Calculated properties

Formula, System, Functional, Remark, Result
cleavage of the Si–Si bond in the Si cluster model Si(SiH3)(OH)2-SiH3 by aqueous F⁻, "4 additional explicit water molecules, 1 M etchant, associative mechanism", DLPNO-CCSD(T)/CBS//B3LYP-D4 plus ωB97M-V/SMD solvation, "this method missed its lab check; in ωB97M-V/SMD it lies below a neighboring minimum, so is no barrier from that side", Gibbs energy ΔG of transition state 3 (hydrogen transfer step) with respect to infinitely separated reactants at 25 °C 26.2 kJ/mol
B1 MgO, "Sc–Li complex (Sc_Mg–Li_Mg), charge +1, spin 1/2, about Cs symmetry, nucleus: O with 5 Mg at 2.06 to 2.11 Å and 1 Li at 2.07 Å, 2.99 Å from the atom with the most spin, mean of 2 alike", r2SCAN on HSE06 geometries, "HSE06, which gave the structure, may spread the hole too far", ¹⁷O quadrupolar coupling constant CQ -1.26 MHz; Voronoi atomic spin population ρ 0.067 electrons
amorphous indium-gallium oxide (1:5 In:Ga), "O atom (of a hydroxyl; neighbours Ga at 1.93 Å (which has 4 O), Ga at 2.03 Å (5 O), In at 2.46 Å (6 O); H at 0.997 Å; 1.0 Å from the defect) at interstitial H (charge +1; as a hydroxyl; nearest metals Ga at 2.5 Å, In at 2.6 Å, Ga at 2.6 Å, Ga at 2.7 Å and In at 2.8 Å)", r2SCAN with half a core hole, such values missed their lab check; a learned potential made the glass, chemical shift of the O K absorption edge onset vs. the same atom with the defect absent 1.76 eV; shift in the center of gravity of the O K-edge absorption relative to the same atom without the defect 1.16 eV
"W-doped InGaZnO4 (R3m, 6.25% of Zn sites, 7.7×10²⁰ cm⁻³)", "layered crystal, Ga and Zn never sharing a layer, neutral dopant supercell, cell not relaxed after doping (undoped r2SCAN lattice), 3m site, no spin-orbit", DFT-r2SCAN, not checked against measurements, EF − EC 1.402 eV